DFT results

Crystal & Method & Remark & Standard deviation over samples of the activation energy of the defect's diffusivity (charge +1, 100 to 400 °C) [eV] \\
\hline
interstitial hydrogen in amorphous indium gallium zinc oxide (In:Ga:Zn = 10:1:1) & HSE06 + transition-state theory with r2SCAN prefactors & a learned potential made the glass; the activation energy is too high, to judge by measurements & 0.16 \\